Within rev-vdW-DF2//r2SCAN+rVV10, the reaction MoCl5 → MoCl4* + Cl* at a full inhibitor layer of hexanethiol (bound by HexSH → C6H13S* + ½ H2; 5.6 per nm²) on TiN(100) (clean surface) (1.78 nm² of surface per supercell) (remark: not checked against measurements; from a constrained structure, not a true saddle; the inhibitors move aside, over an unknown barrier; the top may be a constrained point on the way into the layer) is found to have an apparent barrier (transition state vs. separated reactants) of 2.55 eV and an E_TS(inhibited) − E_TS(uninhibited), each at its best site of 7.38 eV. The reaction [C4H10O3P]H* + HfI4 → [C4H10O3P]HfI3* + HI at a full inhibitor layer of butylphosphonic acid (bound by BuPO3H2 → PC4H10O3* + ½ H2; 5.4 per nm²) on clean W(110) surface (1.48 nm² of surface per supercell) was studied in optB88-vdW//r2SCAN+rVV10 (remark: not checked against measurements; from a constrained structure, not a true saddle), where its apparent barrier (transition state vs. separated reactants) equals 3.67 eV and its activation barrier relative to the adsorbed state equals 4.46 eV. Within optB88-vdW//r2SCAN+rVV10, the reaction O-H* + HfCp2Cl2 → O-Hf(C5H5)2Cl* + HCl (HfCp2Cl2 = dichlorobis(cyclopentadienyl)hafnium) at a full inhibitor layer of aniline (bound by aniline + OH* → C6H6N* + H2O; 4.2 per nm²) on amorphous HfO₂ with 6.7 OH per 100 Å² of surface (1.19 nm² of surface per supercell) (remark: not checked against measurements; from a constrained structure, not a true saddle; one patch of a glass that a learned potential made) is found to have an apparent barrier (transition state vs. separated reactants) of 3.75 eV, an activation barrier relative to the adsorbed state of 4.65 eV and an E_TS(inhibited) − E_TS(uninhibited), each at its best site of 4.43 eV. Within r2SCAN on r2SCAN+rVV10 geometries, the reaction Si-O + HF → Si-F + H-O of one molecule with one Si-O bond in Zn₂SiO₄ with an amorphous structure (local environment of one typical 1.65 Å bond: 4 O around the attacked Si, 1 Si and 2 Zn around the leaving O, whose remaining bonds make 117° and 134° with that bond) (remark: barely checked against measurements; a learned potential made the glass; other bonds change too; probably about 0.2 eV too low, to judge by coupled cluster on molecules; the search is unsure in glasses with a metal; the highest of 3 saddles) is found to have an energy of the activated complex relative to the free gas and the bare glass of 0.97 eV. Within HSE06-D3(BJ)//r2SCAN+rVV10, the reaction N-H* + Ru(cymene)(chd) → N-Ru(cymene)(chd·H)* (Ru(cymene)(chd) = (1,3-cyclohexadiene)(p-cymene)ruthenium) at a full inhibitor layer of acetic acid (bound by AcOH + NH2* → C2H3O2* + NH3; 4.3 per nm²) on amorphous Si₃N₄ film surface with NH₂ and NH site densities of 4.3 and 4.3 nm⁻², respectively (1.16 nm² of surface per supercell) (remark: not checked against measurements; a spectator ligand has slipped on or left its metal; its edge-sharing tetrahedra may be unusually reactive; one patch of a glass that a learned potential made; the slab has a lower form) is found to have an apparent barrier (transition state vs. separated reactants) of 2.23 eV, an activation barrier relative to the adsorbed state of 3.22 eV, an E_TS(inhibited) − E_TS(uninhibited), each at its best site of 1.59 eV and an energy change of reaction from isolated reactants to adsorbed products of 1.22 eV. The reaction O-[C6H11]* + Ru(EtCp)2 → O-Ru(EtCp)* + [C6H11]EtCp (Ru(EtCp)2 = bis(ethylcyclopentadienyl)ruthenium) at a full inhibitor layer of 3-hexyne (bound by hexyne + H* → C6H11*; 2.7 per nm²) on amorphous TiO₂ with 4.1 OH per 100 Å² of surface (1.46 nm² of surface per supercell) was studied in r2SCAN+rVV10 (remark: not checked against measurements; a higher saddle may lie on the way; an unconfirmed saddle; one patch of a glass that a learned potential made), where its apparent barrier (transition state vs. separated reactants) equals 2.43 eV and its activation barrier relative to the adsorbed state equals 3.11 eV. The reaction MoCl5 → MoCl4* + Cl* at a full inhibitor layer of (dimethylamino)trimethylsilane (bound by SiMe3(NMe2) → SiC5H14N* + ½ H2; 1.8 per nm²) on clean Pt(111) surface (1.67 nm² of surface per supercell) was studied in rev-vdW-DF2//r2SCAN+rVV10 (remark: not checked against measurements; an unconfirmed saddle; its electronic state is in doubt; the inhibitors move aside, over an unknown barrier), where its apparent barrier (transition state vs. separated reactants) equals -1.29 eV, its activation barrier relative to the adsorbed state equals 0.18 eV and its E_TS(inhibited) − E_TS(uninhibited), each at its best site equals 1.07 eV. Within r2SCAN+rVV10, the reaction [C4H7O2]* + MoO2Cl2 → Cl* + [C4H7O2]MoO2Cl* at a full inhibitor layer of butanoic acid (bound by nPrCOOH + OH* → C4H7O2* + H2O; 4.5 per nm²) on amorphous Al₂O₃ with 7.2 OH per 100 Å² of surface (1.11 nm² of surface per supercell) (remark: not checked against measurements; an unconfirmed saddle; one patch of a glass that a learned potential made; the slab has a lower form) is found to have an apparent barrier (transition state vs. separated reactants) of 0.74 eV and an activation barrier relative to the adsorbed state of 1.21 eV. Within HSE06-D3(BJ)//r2SCAN+rVV10, the etch step (*Si)2SiBr2 + Br(g) → (*Si)SiBr3 + *Si• (Br• breaking the Si-Si back bond; once the site has reacted with 1 HBr) on Si(111), with one H on each top Si atom (1.15 nm² cell) (remark: this method missed its lab check on barriers; its electronic state is in doubt; semilocal DFT tends to lower or remove radicals' barriers; the path was followed in a higher electronic state; the saddle covers only a later part of the step; without the halogen atom's spin-orbit coupling) is found to have an energy of the transition state relative to the isolated reactants of -0.63 eV. Within PBE0-D3(BJ) on r2SCAN+rVV10 geometries, the reaction Si-H + H2O → Si-OH + H2 of one molecule with one Si-H bond in amorphous SiCN:H with a hydrogen content of 39 at.% (simulation cell Si₃₆N₂₂C₂₈H₅₄) (at one 1.5 Å Si–H bond selected for a low transition-state energy, attacked Si coordinated by 1 H, 1 N and 2 C, leaving H by 1 Si) (remark: barely checked against measurements; the glass is a bond-switching model; probably about 0.2 eV too low, to judge by coupled cluster on molecules) is found to have an energy of the activated complex relative to the free gas and the bare glass of 1.29 eV and a reaction barrier measured from the molecule's most stable state beside the bond of 1.74 eV. The reaction HfCl4 → HfCl3* + Cl* at a full inhibitor layer of acetic acid (bound by AcOH → C2H3O2* + ½ H2; 6.8 per nm²) on bare Co(0001) (1.47 nm² cell) was studied in rev-vdW-DF2//r2SCAN+rVV10 (remark: not checked against measurements; from a constrained structure, not a true saddle; the inhibitors move aside, over an unknown barrier; the top may be a constrained point on the way into the layer), where its apparent barrier (transition state vs. separated reactants) equals -0.29 eV and its E_TS(inhibited) − E_TS(uninhibited), each at its best site equals 1.45 eV. Within rev-vdW-DF2//r2SCAN+rVV10, the reaction Ti(NMe2)4 → Ti(NMe2)3* + NMe2* (Ti(NMe2)4 = tetrakis(dimethylamido)titanium) at a full inhibitor layer of butanethiol (bound by BuSH → C4H9S* + ½ H2; 5.7 per nm²) on bare Ru(0001) (1.57 nm² cell) (remark: not checked against measurements; a surface atom is drawn up, over an unknown barrier; the top may be a constrained point on the way into the layer) is found to have an apparent barrier (transition state vs. separated reactants) of 7.07 eV and an E_TS(inhibited) − E_TS(uninhibited), each at its best site of 9.37 eV.